First-principles data

Q: What does r2SCAN+U give for monoclinic TcMnO₃ (space group C2/c)?
A: The ρ is 5.81 g/cm3 and the energy above the lowest-energy combination of other phases is 50 meV/atom.

Q: What does DFT-r2SCAN give for Zn2InN (space group Pmc21)?
A: The ρ is 7.01 g/cm3, the energy above the lowest-energy combination of other phases is 50 meV/atom, the cohesive energy (E_coh) is 2.53 eV/atom and the density of states at the Fermi energy is 0.15 per eV per atom.

Q: What does r2SCAN+rVV10 give for SnS3 (space group P21/m)?
A: The ρ is 2.85 g/cm3, the energy above the lowest-energy combination of other phases is 52 meV/atom and the cohesive energy (E_coh) is 3.51 eV/atom.

Task: estimate the DFT-r2SCAN result for orthorhombic Ga₂Mn₃Si₄ (space group Cmcm).
Answer: ρ 5.94 g/cm3, cohesive energy (E_coh) 3.97 eV/atom and density of states at the Fermi energy 0.25 per eV per atom

Task: estimate the DFT-r2SCAN result for trigonal GaScO₂ (space group P-3).
Answer: ρ 4.72 g/cm3, energy above the lowest-energy combination of other phases 125 meV/atom, cohesive energy (E_coh) 5.87 eV/atom and density of states at the Fermi energy 0.08 per eV per atom

Q: What does r2SCAN+D4 give for GaSbSe (space group P3m1)?
A: The ρ is 5.47 g/cm3 and the energy above the lowest-energy combination of other phases is 170 meV/atom.

Q: What does r2SCAN+rVV10 give for Cr(NH3)4ICl2 (space group C2/m)?
A: The ρ is 2.29 g/cm3, the energy above the lowest-energy combination of other phases is -6 meV/atom and the cohesive energy (E_coh) is 3.44 eV/atom.

Task: estimate the DFT-r2SCAN result for triclinic Pt₆Ni₅ (space group P1).
Answer: ρ 16.38 g/cm3, energy above the lowest-energy combination of other phases 48 meV/atom, cohesive energy (E_coh) 5.30 eV/atom and density of states at the Fermi energy 0.79 per eV per atom

Q: What does DFT-r2SCAN give for ZrFe3Co8Al4 (space group Pm-3m)?
A: The ρ is 7.28 g/cm3, the energy above the lowest-energy combination of other phases is 47 meV/atom, the cohesive energy (E_coh) is 4.86 eV/atom and the density of states at the Fermi energy is 0.16 per eV per atom.

Task: estimate the DFT-r2SCAN result for monoclinic IrAu₂Pt₂O₅ (space group Pm).
Answer: ρ 14.13 g/cm3, energy above the lowest-energy combination of other phases 52 meV/atom, cohesive energy (E_coh) 4.48 eV/atom and density of states at the Fermi energy 0.25 per eV per atom

Q: What does DFT-r2SCAN give for cubic Cu₂O (dicopper oxide) (space group Fd-3m)?
A: The ρ is 3.24 g/cm3 and the cohesive energy (E_coh) is 3.82 eV/atom.
In experiments on Cu2O (Pn-3m), the cohesive energy is 3.77 eV per atom (heats of formation). In experiments on Cu2O (cubic, Pn-3m), the density is 6 g/cm³ (298 K).

Task: estimate the r2SCAN+rVV10 result for orthorhombic SnSb₂Se₃S (space group Pnma).
Answer: ρ 5.48 g/cm3, energy above the lowest-energy combination of other phases 26 meV/atom and cohesive energy (E_coh) 3.22 eV/atom

Task: estimate the DFT-r2SCAN result for orthorhombic RuCu₂O₅ (space group Cmmm).
Answer: ρ 5.44 g/cm3, energy above the lowest-energy combination of other phases 64 meV/atom, cohesive energy (E_coh) 4.33 eV/atom and density of states at the Fermi energy 0.14 per eV per atom

Q: What does DFT-r2SCAN give for trigonal IrInO (space group P-3)?
A: The ρ is 12.03 g/cm3, the energy above the lowest-energy combination of other phases is 102 meV/atom, the cohesive energy (E_coh) is 5.09 eV/atom and the density of states at the Fermi energy is 0.38 per eV per atom.

Task: estimate the DFT-r2SCAN result for monoclinic IrBaTe₃ (space group Pc).
Answer: ρ 6.94 g/cm3, energy above the lowest-energy combination of other phases 113 meV/atom, cohesive energy (E_coh) 4.14 eV/atom and density of states at the Fermi energy 0.12 per eV per atom

Q: What does DFT-r2SCAN give for KLiMn5Cu2As5 (space group P4/nmm)?
A: The ρ is 5.06 g/cm3, the energy above the lowest-energy combination of other phases is 37 meV/atom, the cohesive energy (E_coh) is 3.37 eV/atom and the density of states at the Fermi energy is 0.32 per eV per atom.

Q: What does DFT-r2SCAN give for orthorhombic Al₅Sr₃P (space group Amm2)?
A: The ρ is 2.99 g/cm3, the energy above the lowest-energy combination of other phases is 65 meV/atom, the cohesive energy (E_coh) is 3.45 eV/atom and the density of states at the Fermi energy is 0.33 per eV per atom.

Q: What does DFT-r2SCAN give for Pd5Bi (space group C2/m)?
A: The ρ is 12.52 g/cm3, the cohesive energy (E_coh) is 3.99 eV/atom and the density of states at the Fermi energy is 0.444 per eV per atom.

Q: What does DFT-r2SCAN give for orthorhombic NbZrSi₂ (space group Pbam)?
A: The ρ is 5.77 g/cm3, the energy above the lowest-energy combination of other phases is 214 meV/atom, the cohesive energy (E_coh) is 6.02 eV/atom and the density of states at the Fermi energy is 0.36 per eV per atom.

Q: What does DFT-r2SCAN give for orthorhombic Sn₂Nb₂Zr₃Si (space group Cmcm)?
A: The ρ is 7.40 g/cm3, the cohesive energy (E_coh) is 5.56 eV/atom and the density of states at the Fermi energy is 0.741 per eV per atom.

Task: estimate the DFT-r2SCAN result for Zn3ZrO5 (space group Pc).
Answer: ρ 5.84 g/cm3, energy above the lowest-energy combination of other phases 26 meV/atom and cohesive energy (E_coh) 5.01 eV/atom

Task: estimate the DFT-r2SCAN result for cubic Ge₃N₄ (germanium(IV) nitride) (space group P-43m).
Answer: ρ 5.57 g/cm3, energy above the lowest-energy combination of other phases 184 meV/atom and cohesive energy (E_coh) 4.38 eV/atom
When Ge3N4 (phase not stated) is measured, the density is 5.25 g/cm³ (300 K).

Task: estimate the r2SCAN+rVV10 result for triclinic KP₃I₄ (space group P-1).
Answer: ρ 3.78 g/cm3, energy above the lowest-energy combination of other phases 40 meV/atom and cohesive energy (E_coh) 2.59 eV/atom

Task: estimate the r2SCAN+rVV10 result for orthorhombic CSb₇ (space group Fmmm).
Answer: ρ 6.61 g/cm3, energy above the lowest-energy combination of other phases 280 meV/atom, cohesive energy (E_coh) 3.13 eV/atom and density of states at the Fermi energy 0.35 per eV per atom

Task: estimate the DFT-r2SCAN result for TaRhZn (space group P4/mmm).
Answer: ρ 12.80 g/cm3, energy above the lowest-energy combination of other phases 96 meV/atom, cohesive energy (E_coh) 5.34 eV/atom and density of states at the Fermi energy 0.45 per eV per atom

Q: What does DFT-r2SCAN give for monoclinic ZnCr₂Ge (space group P2₁/m)?
A: The ρ is 6.73 g/cm3, the energy above the lowest-energy combination of other phases is 87 meV/atom, the cohesive energy (E_coh) is 3.04 eV/atom and the density of states at the Fermi energy is 0.44 per eV per atom.

Task: estimate the r2SCAN+U result for VTcO4 (space group I41md).
Answer: ρ 5.62 g/cm3, energy above the lowest-energy combination of other phases -9 meV/atom and density of states at the Fermi energy 0.05 per eV per atom

Q: What does DFT-r2SCAN give for orthorhombic PdTi₂BaAs₄ (space group Cmcm)?
A: The ρ is 6.20 g/cm3, the energy above the lowest-energy combination of other phases is 63 meV/atom, the cohesive energy (E_coh) is 4.30 eV/atom and the density of states at the Fermi energy is 0.36 per eV per atom.

Q: What does DFT-r2SCAN give for Rh7IrAl8 (space group Pm-3m)?
A: The ρ is 8.85 g/cm3, the energy above the lowest-energy combination of other phases is 0 meV/atom, the cohesive energy (E_coh) is 5.77 eV/atom and the density of states at the Fermi energy is 0.25 per eV per atom.

Task: estimate the DFT-r2SCAN result for tetragonal ZnIr₄Zr (space group P4/mmm).
Answer: ρ 17.22 g/cm3, energy above the lowest-energy combination of other phases 43 meV/atom, cohesive energy (E_coh) 6.51 eV/atom and density of states at the Fermi energy 0.75 per eV per atom

Q: What does DFT-r2SCAN give for monoclinic Zr₃GaN₅ (space group C2/m)?
A: The ρ is 6.11 g/cm3, the energy above the lowest-energy combination of other phases is 68 meV/atom and the cohesive energy (E_coh) is 6.36 eV/atom.

Task: estimate the DFT-r2SCAN result for monoclinic SnCr₃La (space group P2₁/m).
Answer: ρ 6.60 g/cm3, energy above the lowest-energy combination of other phases 68 meV/atom, cohesive energy (E_coh) 3.83 eV/atom and density of states at the Fermi energy 0.36 per eV per atom